Calculated properties

Task: estimate the r2SCAN+rVV10 result for Pd4Ag7Au (P1).
Answer: shear modulus 44 GPa and tensile modulus 119 GPa

Q: What does HSE06 give for BaTa2V2O11 (R-3m, No. 166)?
A: The formation enthalpy is -2.86 eV per atom.

Task: estimate the HSE06 result for LiCuAl2Te4 (I-4, No. 82).
Answer: calculated electronic band gap 2.58 eV

Task: estimate the r2SCAN result for Y2Pt3Cu (P63/mmc).
Answer: shear modulus 64 GPa and tensile modulus 169 GPa

Q: What does r2SCAN give for HgCd2O3 (10-14) (R-3m, No. 166)?
A: The IP is 5.17 eV.

Q: What does r2SCAN give for CuNb8Mo3O30(O2) (P1)?
A: The cell volume per atom is 13.9 Å³/atom.

Task: estimate the r2SCAN+rVV10 result for Sr3Ta4O12 (Im-3, No. 204).
Answer: cell volume per atom 13.3 Å³/atom

Q: What does r2SCAN give for MnGaAl (P4/nmm)?
A: The total magnetic moment per atom is 0.00 μB/atom.